First-principles data

With PBEsol+DMFT, we obtain for YTiAg4 in Cmmm a largest persistent d-electron local moment in the paramagnet of 0.889 μB, a largest instantaneous d-shell magnetic moment of 1.835 μB and a quasiparticle mass renormalization of 1.847.
Calculations on Nb2Pd in Fmmm (-0.5% biaxial strain in the (100) plane) with PBEsol+DMFT yield a largest persistent d-electron local moment in the paramagnet of 0.086 μB, a largest instantaneous d-shell magnetic moment of 1.744 μB and a quasiparticle mass renormalization of 1.107.